[r2SCAN+rVV10] bare Mo(110), Mo(CO)6 adsorbed on a full inhibitor layer of butylphosphonic acid (bound by BuPO3H2 → PC4H10O3* + ½ H2; 5.9 per nm²), 1.54 nm² cell: closest approach of the molecule's O to any inhibitor H atom = 2.59 Å, height of the precursor Mo atom above the topmost heavy atom of the undisturbed layer = 3.9 Å, Bader net charge of the adsorbate = -0.09 e
[r2SCAN+rVV10] amorphous Si3N4 with 4.3 NH2 and 4.3 NH per nm², Mo(CO)6 adsorbed on a full inhibitor layer of trichloro(propyl)silane (bound by Si(nPr)Cl3 + H* → SiC3H7Cl2* + HCl; 2.6 per nm²), 1.16 nm² cell (remark: one patch of a glass that a learned potential made; the slab has a lower form): closest approach of the molecule's O to any inhibitor H atom = 2.52 Å, height of the precursor Mo atom above the topmost heavy atom of the undisturbed layer = 1.2 Å, Bader net charge of the adsorbate = -0.03 e
[r2SCAN+rVV10] clean ruthenium (0001) surface, Hf(NO3)4 adsorbed on a full inhibitor layer of acetic acid (bound by AcOH → C2H3O2* + ½ H2; 7.6 per nm²), less one molecule per cell,, 1.57 nm² cell (remark: the adsorbed precursor has a lower state, perhaps behind a barrier; the adsorbed precursor is ionized, so this holds only at about one per cell): closest approach of the molecule's O to any inhibitor H atom = 2.43 Å, height of the precursor Hf atom above the topmost heavy atom of the undisturbed layer = 3.9 Å, Bader net charge of the adsorbate = -0.43 e
[r2SCAN+rVV10] clean copper (111) surface, tricarbonyl(trimethylenemethane)ruthenium adsorbed on a full inhibitor layer of butylamine (bound by BuNH2 → C4H10N* + ½ H2; 6.1 per nm²), less one molecule per cell,, 1.48 nm² cell: closest approach of the molecule's O to any inhibitor H atom = 2.66 Å, height of the precursor Ru atom above the topmost heavy atom of the undisturbed layer = 2.0 Å, Bader net charge of the adsorbate = -0.01 e
[r2SCAN+rVV10] amorphous Al2O3 with 7.2 OH per 100 Å² of surface, Mo(CO)6 adsorbed on a full inhibitor layer of hexanethiol (bound by HexSH + OH* → C6H13S* + H2O; 4.5 per nm²), less one molecule per cell,, 1.11 nm² cell (remark: one patch of a glass that a learned potential made; the slab has a lower form): closest approach of the molecule's O to any inhibitor H atom = 2.53 Å, height of the precursor Mo atom above the topmost heavy atom of the undisturbed layer = 0.4 Å, Bader net charge of the adsorbate = -0.03 e
[r2SCAN+rVV10] amorphous SiO2 with 4.1 OH per 100 Å² of surface, tricarbonyl(1,3-cyclohexadiene)ruthenium adsorbed on a full inhibitor layer of butylphosphonic acid (bound by BuPO3H2 + OH* → PC4H10O3* + H2O; 3.4 per nm²), 1.45 nm² cell (remark: one patch of a glass that a learned potential made; the slab has a lower form): closest approach of the molecule's O to any inhibitor H atom = 2.46 Å, height of the precursor Ru atom above the topmost heavy atom of the undisturbed layer = 0.2 Å, Bader net charge of the adsorbate = -0.01 e
[r2SCAN+rVV10] clean tungsten (110) surface, Mo(CO)6 adsorbed on a full inhibitor layer of butylphosphonic acid (bound by BuPO3H2 → PC4H10O3* + ½ H2; 5.4 per nm²), 1.48 nm² cell: closest approach of the molecule's O to any inhibitor H atom = 2.56 Å, height of the precursor Mo atom above the topmost heavy atom of the undisturbed layer = 2.1 Å, Bader net charge of the adsorbate = -0.16 e